Task: estimate the PET-MAD-S 1.6 (machine-learned potential) result for a neutral La interstitial in La3SeS2 (space group P-3m1) (24-atom cell, from the pure elements).
Answer: formation energy 5.32 eV

Q: What does HSE give for the (100) facet of AgCd2GaSe4 (space group I-42m) (t_film = 6.0 Å)?
A: The surface energy is 0.50 J/m².

Task: estimate the GGA-PBEsol result for substitutional Y on the Hf site (site 3 of 3) in Hf5TiC6 (space group P4/mmm) (1 in every 20 substituted).
Answer: substitution energy 2.31 eV

Q: What does GGA-PBEsol give for substitutional Te on the S site in magnesium sulfate (space group I-4) (1 in every 4 substituted)?
A: The median energy of the optical transitions is 11.18 eV.

Task: estimate the HSE12s result for Ag2SiTe3 (space group Cmc2_1).
Answer: calculated smallest direct gap 1.425 eV and hole mass (harmonic mean over directions) 0.534 m_e

Q: What does GGA-PBEsol give for a (110) film of CdSiSb2 (with a thickness of about 9 Å, orientation given in the ordered crystal's own axes)?
A: The electron affinity is 4.44 eV.

Task: estimate the r2SCAN+rVV10 result for La2CoCuO6 (space group R-3) (remark: doubtful: it includes the strain energy of another functional's geometry).
Answer: formation energy -2.48 eV per atom

Q: What does r²SCAN give for Sr2ScTiO6 (space group C2/m)?
A: The lattice constant a is 9.788 Å, the lattice constant b is 5.650 Å and the lattice constant c is 5.673 Å.

Q: What does r²SCAN give for PdAu3Al4 (space group Cc)?
A: The mean distance from Au to its 10 nearest neighbours is 2.794 Å and the mean distance from Pd to its 10 nearest neighbours is 2.762 Å.

Q: What does r²SCAN give for the (10-11) facet of AlB2-type zirconium diboride (t_film = 6.5 Å)?
A: The density of states within about 0.2 eV of the Fermi level is 0.299 states/eV per atom.

Task: estimate the v2-sregTM result for substitutional Pt on the Cu site in Au2CuIn2Sn (space group P-4m2) (1 in every 4 substituted).
Answer: density of states within about 0.4 eV of the Fermi level 0.386 states/eV per atom

Q: What does r2SCAN+rVV10 give for the (101) facet of TiBi2 (space group I4/mcm) (t_film = 8.9 Å)?
A: The calculated band gap is 0.00 eV.